Formula  Space group  Theory  Theoretical bandgap [eV]
SnThLa2Se3  Cc  r²SCAN+rVV10  0.21
cesium tetrachloroferrate(III) (CsFeCl4)  I4_1/a  PBE  1.62
NaLiTe  P63/mmc  HSE06  2.92
Be7Ni16Ta6  Fm-3m  r²SCAN  0.00